| Formula | Symmetry | Theory | Mean atomic volume [Å^3/atom] |
|---|---|---|---|
| trigonal LiMgAlH6 | P321, #150 | r2SCAN meta-GGA | 9 |